Computed values

monoclinic hafnium oxide (#14), N_i–Nb_Hf, charge +1, spin 1/2, about C1 symmetry, nucleus: O with 1 Nb at 1.98 Å and 2 Hf at 2.10 to 2.14 Å, 2.9 Å from the atom with the most spin | HSE (remark: this charge is never the stable one; the sign means little, as η is near 1) | e²qQ/h for ¹⁷O -2.33 MHz | η 0.93
sapphire (alumina), Cl_O–Ca_Al, charge +2, spin 1, about C1 symmetry, nucleus: O with 3 Al at 1.85 to 1.93 Å, 1 Ca at 2.09 Å and 1 O at 2.11 Å, 2.11 Å from the atom with the most spin | r2SCAN on HSE06 geometries | e²qQ/h for ¹⁷O -4.91 MHz | Voronoi spin population of the atom 0.350 electrons